Computed values

Crystal  Symmetry  System  Method  Remark  Result
CdLiRbSe2  I-4m2, no. 119  -  DFT-PBEsol  -  average volume per atom 26.2 Å3/atom
Ag9Cu  Pmmm  (110) surface, 6.9 Å film  DFT-HSE06  doubtful: it includes the strain energy of another functional's geometry  surface formation energy 0.77 J/m²
CaMg2S3  Immm  (010) surface, 5.4 Å film  DFT-HSE06  -  electron affinity (EA) 1.80 eV
GaZn2Sc3 (11-20)  P-3m1, no. 164  7.0 Å thin film  HSE12s  doubtful: it includes the strain energy of another functional's geometry  surface formation energy 1.41 J/m²